DFT results

With r²SCAN+rVV10//rev-vdW-DF2, we obtain for AlFI$_{2}$ adsorbed on the Al-terminated Ni$_{2}$Al$_{3}$(10-11) surface (remark: the same calculation in rev-vdW-DF2 missed its lab check) an adsorption energy E$_{ads}$ (negative = bound) of -2.89 eV and a formation energy referenced to solid Al and gas-phase HF, HI and H$_{2}$ of -6.04 eV.
With rev-vdW-DF2, we obtain for the band of the Mo-Cl stretch of Cl bonded to Mo (mixed with the Ru-O stretch of O bonded to Mo and Ru; one mode per cell) at the reacting site before the step MoO2Cl* → MoO2* + Cl* (earlier: MoO2Cl2 dissociates at its bond to Cl) on clean Ru(0001) (A$_{cell}$ = 1.0 nm²) an average bond length for the stretching mode of 2.269 Å.
Calculations on a C atom (bonded to O and Co, and to 3 Mo of the surface; one of 4 alike) of intact adsorbed dicobalt hexacarbonyl tert-butylacetylene on bare Mo(110) (coverage 0.65 per nm²) with r²SCAN ΔSCF on r²SCAN+rVV10 geometries (remark: not checked against measurements; partly dissociated, with a bond stretched by over 18%) yield a core-level C 1s binding-energy shift (relative to C bonded to O and Co in gaseous CCTBA, a mean over 6 such atoms, after adding the adsorbate-free surface's work function) of -3.98 eV, an initial-state part of the C 1s shift (relative to C bonded to O and Co in gaseous CCTBA, a mean over 6 such atoms, after adding the adsorbate-free surface's work function) of -0.60 eV and a final-state (screening) part of the C 1s shift (relative to C bonded to O and Co in gaseous CCTBA, a mean over 6 such atoms, after adding the adsorbate-free surface's work function) of -3.38 eV.
With GGA-PBEsol, we obtain for the band of the scissor of CH2 bonded to C and Ir (2 modes per cell) at the reacting site after the step ZnEt* → Zn* + Et* (earlier: ZnEt2 dissociates at its bond to Et) on clean Ir(111) (A$_{cell}$ = 1.0 nm²) (remark: not checked against measurements; the product may have lower forms) an infrared band strength per cell for out-of-plane polarisation of 0.6 km/mol.